Calculated properties

monoclinic HfO<sub>2</sub>, carbon at the oxygen position, O site type: 3 × Hf at mean 2.08 Å, spin polarization 1 μB at q = +1 and 0 μB at q = 0, metastable minimum used for q = 0 | DD-r2SCAN (remark: it has rearranged away from the named sites; one charge is never the lowest (negative U); such values missed their lab check) | emission width at 0 K (electron capture at charge +1) 0.43 eV
β-Si3N4 in P63/m, Ta on Si's site, net spin 0 μB at charge +1 and 1 μB at charge 0 | HISS (remark: such values missed their lab check) | emission width at 0 K (electron capture at charge +1) 0.52 eV | emission width at 0 K (hole capture at charge 0) 0.53 eV
4H-SiC, boron interstitial defect, net magnetization 0 μB (q = +1), 1 μB (q = 0), metastable geometry for q = +1 | DD-r2SCAN (remark: one charge is never the lowest (negative U); such values missed their lab check) | emission width at 0 K (electron capture at charge +1) 0.37 eV | emission width at 0 K (hole capture at charge 0) 0.46 eV
Si-I, nickel on a lattice site, spin state with total moment 1 μB for defect charge -1 and 2 μB for defect charge -2 | DFT (r2SCAN) (remark: the spin is unsure; one charge would lose its carrier to a band; such values missed their lab check) | emission width at 0 K (hole capture at charge -2) 0.10 eV